Simulation summary

Formula, Symmetry, System, Theory, Result
TaWS3Te, P3m1, "neutral W-on-S antisite (site 2 of 3), 24-atom cell", optB88-vdW, density of states within about 0.4 eV of the Fermi energy 0.412 states/eV per atom
TaC, #186, "phosphorus-for-tantalum substitution (site 2 of 2), substitution level 1/16", DFT (PBE), density of states within about 0.4 eV of the Fermi energy 0.347 states/eV per atom
BaSrPb2, Pm, -, DFT (PBEsol), density of states within about 0.4 eV of the Fermi energy 0.473 states/eV per atom; enthalpy of mixing ΔH_mix from the Cmcm end members BaPb and SrPb 2.455 meV per atom
InAlAsSb, R3m, "neutral In-on-Sb antisite, 28-atom cell", DFT (PBE), density of states within about 0.4 eV of the Fermi energy 0.177 states/eV per atom